Calculated properties

Ti2BN (001) surface (No. 63), 4.5 Å film; HISS; work function: 3.49 eV
PbSn4SeTe4 (100) surface (No. 139), 4.4 Å film; SevenNet-0 (machine-learned potential); surface energy: 0.12 J/m2
La-Ni compound La7Ni16 (No. 42), platinum on the nickel site (PtNi) (6-fold site), 1 in 32; r²SCAN; density of states within about 0.4 eV of the Fermi level: 0.621 states/eV per atom
BiSb3Ge2O10 (No. 1); r²SCAN; formation energy: -1.57 eV/atom